La2C2S (C2/c) / DFT (r2SCAN) / field gradient Vzz (S) 0.39 ×10²¹ V/m² / field gradient's asymmetry (S) 0.79 / quadrupole coupling size (S) 0.649 MHz / highest NQR line (S) 0.356 MHz
Cr3MnPt12 (P4/mmm) / DFT (r2SCAN) / shear modulus 92.7 GPa / Young's modulus 246 GPa / Poisson ratio 0.32 / density 17.8 g/cm³ / hydrostatic bulk modulus 234 GPa / universal anisotropy index 0.30